DFT results

Formula & System & Method & Remark & Result \\
\hline
reconstructed bare monoclinic HfO2(001) with O then replaced by 2 Cl at 2.8 per nm² & recoil ejection of Hf from the surface, Hf given 15.22 eV along the outward surface normal, 4 Hf-O and 2 Hf-Cl bonds to the rest of the surface, Δz = 3.39 Å below the highest atom, 1.06 nm² cell, 0 K, single run & r2SCAN molecular dynamics & may be off, as the trajectory didn't conserve energy well & polar ejection angle θ of HfCl2O at the moment of escape 23 °; E_trans,∥(HfCl2O) on clearing the surface 0.11 eV; rotational and vibrational kinetic energy of HfCl2O on leaving the surface 1.84 eV; instantaneous kinetic energy of the substrate atoms as the HfCl2O breaks clear 3.28 eV; largest substrate-atom displacement u_max at the instant the emitted HfCl2O gets clear 1.92 Å \\
fluorinated wurtzite ZnO(0001), with 5.6 bridging F per nm² & recoil ejection of Zn from the surface, Zn given 5.727 eV along the outward surface normal, 3 Zn-O and 2 Zn-F bonds to the rest of the surface, Δz = 1.10 Å below the highest atom, 1.08 nm² cell, 0 K, single run & r2SCAN molecular dynamics & - & polar ejection angle θ of ZnF2 at the moment of escape 12 °; E_trans,∥(ZnF2) on clearing the surface 0.01 eV; rotational and vibrational kinetic energy of ZnF2 on leaving the surface 0.09 eV; instantaneous kinetic energy of the substrate atoms as the ZnF2 breaks clear 0.41 eV; largest substrate-atom displacement u_max at the instant the emitted ZnF2 gets clear 0.44 Å \\